| Crystal | Symmetry | System | Theory | Remark | Result |
|---|---|---|---|---|---|
| FeCo7Ni2 | P-1 | Mn substituting for Co (next to 9 Co, 1 Fe and 2 Ni), 1 in 21 | PBEsol | - | density of states within about 0.4 eV of the Fermi level 1.162 states/eV per atom; spin polarisation near the Fermi level -44.70 %; net spin moment of the cell 46.2 μB; largest spin moment on one atom 2.638 μB |
| ScKS2 | R-3m, no. 166 | P-for-S substitution (P_S), 1 out of 14 | vdW-DF | - | net spin moment of the cell 1 μB; largest spin moment on one atom 0.591 μB |
| Mo2V2S7Se | P1 | - | r2SCAN+D3(BJ)-ATM | - | density of states within about 0.4 eV of the Fermi level 0.514 states/eV per atom |
| Mg3Y3Cu2Ga | P31m | neutral Cu vacancy, 27-atom cell, from the pure elements | SOGGA | doubtful: it includes the strain energy of another functional's geometry | formation energy 1.1 eV |
| Cd4Mg2S5Se | Cm, no. 8 | Mn-for-Cd substitution (Mn_Cd) (site 2 of 4), 1 out of 12 | BEEF-vdW | - | net spin moment of the cell 5.001 μB; largest spin moment on one atom 4.302 μB |
| Ti4CN3(110) surface | P2/c, no. 13 | 7.6 Å slab | r2SCAN+D3(BJ) | doubtful: it includes the strain energy of another functional's geometry | surface energy 2.8 J/m2 |
| CsCo2P2 | I4/mmm | (100) surface, 12.7 Å film | SevenNet-0 (machine-learned potential) | - | surface energy 0.7 J/m2 |
| TaPd3 | P63/mmc | - | PBEsol+DMFT | - | largest lasting moment of a d shell in the paramagnet 0.014 μB; largest instantaneous moment of a d shell 0.772 μB; mass enhancement of the quasiparticles 1.014 |